crystal  system  method  remark  result
amorphous Al2O3 (7.2 OH per nm²) with Mo(NtBu)2(NMe2)2 chemisorbed at a surface O-H site as O-Mo(NtBu)2(NMe2)* after loss of one dimethylamine molecule  reaction Mo(NtBu)2(NMe2)* + H2 → MoH(NtBu)(NHtBu)(NMe2)*, surface cell area 2.22 nm²  HSE06-D3(BJ)//r2SCAN+rVV10  not checked against measurements; one patch of a glass that a learned potential made; the precursor's own reaction is doubtful; the slab has a lower form  activation barrier relative to the adsorbed state 1.83 eV; TS energy relative to separated reactants 1.73 eV; reaction energy from the separated reactants to the adsorbed products 0.11 eV
amorphous SiO2 (4.1 OH/nm²)  etch step (*O)3Si(OH) + HF(g) + H2O(g) → (*O)2SiF(OH) + *OH + H2O(g) (HF breaking the Si-O back bond, with H2O as the proton's relay), starting geometry around one Si atom: Si-O bonds of 1.59, 1.61, 1.64 and 1.65 Å, in a cell of 1.45 nm²  r2SCAN+rVV10  this method missed its lab check on barriers; one patch of a glass that a learned potential made; one site of one small amorphous model; the surface is metastable, as it has a lower form  Ea from the adsorbed state 0.91 eV; TS energy relative to separated reactants -0.50 eV; reverse activation energy from the adsorbed products 1.42 eV
Si(110):F (1 F per top Si)  etch step (*Si)SiF3 + HF(g) → *SiH + SiF4(g) (HF breaking the last Si-Si back bond; once the site has reacted with 2 F2), cell area 1.25 nm²  HSE06-D3(BJ)//r2SCAN+rVV10  r2SCAN+rVV10 missed its lab check on barriers; a higher saddle may lie on the way; a lower path may exist  Ea (from the adsorbed state) 1.91 eV; barrier height relative to the separated reactants 1.73 eV; ΔE_overall (maximum of later-state minus earlier-state energy, incl. desorption) 1.91 eV
OH-terminated amorphous TiO2 (4.1 OH nm⁻²)  reaction O-H* + MoO2Cl2 → O-MoOCl2(OH)*, surface cell area 1.46 nm²  ωB97M-V//r2SCAN+rVV10  r2SCAN+rVV10 missed its lab check on barriers; a lower path may exist; one patch of a glass that a learned potential made  activation barrier relative to the adsorbed state 1.53 eV; TS energy relative to separated reactants 0.21 eV
amorphous Si3N4 with F and NH surface densities of 4.3 and 4.3 nm⁻², respectively  reaction F* + aniline → NHPh* + HF, surface cell area 1.16 nm²  ωB97M-V//r2SCAN+rVV10  r2SCAN+rVV10 missed its lab check on barriers; its edge-sharing tetrahedra may be unusually reactive; one patch of a glass that a learned potential made; the slab has a lower form  activation barrier relative to the adsorbed state 1.54 eV; TS energy relative to separated reactants 0.57 eV
Mo(110) with 0.9 Cl per nm² on its terrace  etch step *MoCl2 + *Cl → MoCl3(g) (the Mo is an adatom, and takes Cl from the terrace), 1.12 nm² cell  RPBE//r2SCAN+rVV10  not checked against measurements; other bonds change too  reaction barrier 0.92 eV; reverse activation energy from the adsorbed products 0.56 eV
bare W(110) surface  reaction WF6 → WF5* + F* (dissociative adsorption), 1.13 nm² supercell  rev-vdW-DF2//r2SCAN+rVV10  r2SCAN+rVV10 missed its lab check on barriers; a barrierless path may exist  Ea from the adsorbed state 0.08 eV; transition state energy with respect to the isolated reactants -1.57 eV; activation energy of the reverse reaction 1.46 eV
4H-SiC(0001), with one H on each top Si atom  reaction Si-H* + MoO2Cl2 → Si-MoO2Cl* + HCl (ligand exchange on a hydrogen-ended surface), 0.98 nm² supercell  ωB97M-V//r2SCAN+rVV10 with a CCSD(T) cluster correction  not checked against measurements; a spin crossing wasn't calculated; on the hexagonally stacked one of this polytype's two terraces; the saddle covers only part of the step  Ea from the adsorbed state 1.17 eV
H/AlN(0001), with the reaction site excluded from the H coverage  reaction GaH(g) + NH2* → NH(GaH2)* (insertion in a surface bond) at a surface Al atom, 3/4 ML H, with an H-terminated Al neighbour, 1.00 nm² supercell  ωB97M-V//r2SCAN+rVV10  not checked against measurements; a lower path may exist; the surface rearranged as it relaxed  Ea from the adsorbed state 3.23 eV; transition state energy with respect to the isolated reactants 0.75 eV; activation energy of the reverse reaction 2.67 eV
monolayer h-BN  etch step F2(g) → F (near the surface, with no covalent bond to it) + F (on 1 B) (F2 breaking its F-F bond), cell area 1.35 nm²  HSE06-D3(BJ)//r2SCAN+rVV10  not checked against measurements; a spin crossing wasn't calculated  Ea (from the adsorbed state) 0.35 eV; barrier height relative to the separated reactants 0.45 eV; ΔE‡_overall (maximum of Ej − Ei with state j after state i) 0.45 eV
Si0.5Ge0.5(100)-(2×1) slab with one H adsorbed on each atom of the surface dimers  reaction Ge-H* + Si2H6 → Ge-SiH2(SiH3)* + H2, surface cell area 1.22 nm²  optB88-vdW//r2SCAN+rVV10  r2SCAN+rVV10 missed its lab check on barriers; one random arrangement of the alloy  activation barrier relative to the adsorbed state 1.83 eV; TS energy relative to separated reactants 1.37 eV
Si(001)-2×1 surface with a single subsurface P atom beneath the reactive site, otherwise clean  reaction H* + H* → H2(g) (recombinative desorption) at neighbouring atoms of two dimers in one row (Si-H and Si-H), 2.36 nm² supercell  r2SCAN+rVV10  this method missed its lab check on barriers; a bare dimer is flat rather than buckled in some state; its electronic state is in doubt  energy barrier 2.42 eV; reverse activation energy from the adsorbed products 0.19 eV
otherwise hydrogen-covered germanium (110) surface  reaction BH3(g) → BH2* + H* (dissociative adsorption) at two bonded surface atoms (bare Ge and bare Ge), 1.36 nm² supercell  HSE06-D3(BJ)//r2SCAN+rVV10  r2SCAN+rVV10 missed its lab check on barriers  activation barrier relative to the start of the reaction pathway 0.21 eV; transition state energy with respect to the isolated reactants -0.92 eV; activation energy of the reverse reaction 0.52 eV
hydroxylated m-ZrO2(-111) with 4.5 × 10¹⁴ bridging OH/cm²  reaction O-H* + RuO4 → O-RuO3(OH)*, surface cell area 1.33 nm²  rev-vdW-DF2//r2SCAN+rVV10  r2SCAN+rVV10 missed its lab check on barriers; includes a rearrangement of the surface  activation barrier relative to the adsorbed state 0.95 eV
TiN(111) + 1 ML O (next-layer N sites) + 1/3 ML H (on O)  reaction O-H* + Ru(EtCp)2 → O-Ru(EtCp)* + EtCpH (Ru(EtCp)2 = bis(ethylcyclopentadienyl)ruthenium), surface cell area 0.93 nm²  RPBE//r2SCAN+rVV10  r2SCAN+rVV10 missed its lab check on barriers; a higher saddle may lie on the way; crowded by its periodic images; the path was followed in a higher electronic state; the saddle covers only part of the step  activation barrier relative to the adsorbed state 2.42 eV; TS energy relative to separated reactants 2.69 eV
bare Cu(110)  reaction aniline → C6H6N* + H* (by C-H scission), 1.08 nm² cell  r2SCAN+rVV10  this method missed its lab check on barriers  activation barrier relative to the adsorbed state 1.32 eV; TS energy relative to separated reactants -0.38 eV
GaN(10-10), with one NH2 on each top Ga and one H on each top N  reaction N-GaMe2* + NH2 → N-GaMe(CH2)* + NH3 (hydrogen abstraction by a radical; following N-H* + GaMe3 → N-GaMe2* + CH4; the grafted Ga is bonded to one N and one NH2 of the surface), 0.99 nm² cell  RPBE//r2SCAN+rVV10  not checked against measurements  activation energy Ea measured from the adsorbed state 0.18 eV; ETS relative to the separated reactants 0.16 eV; reverse activation energy relative to the adsorbed products 0.61 eV; effective activation barrier E_eff (maximum height of any state above any preceding state, desorption included) 0.18 eV